orthorhombic MgGeN2 [Pna21], holes | r²SCAN + spin-orbit coupling | thermopower at 600 K for a doping level of 1e+18 cm⁻³: 692 μV K⁻¹ | thermopower at 600 K for a doping level of 1e+19 cm⁻³: 495 μV K⁻¹ | thermopower at 600 K for a doping level of 1e+20 cm⁻³: 304 μV K⁻¹ | thermopower at 600 K for a doping level of 1e+21 cm⁻³: 153 μV K⁻¹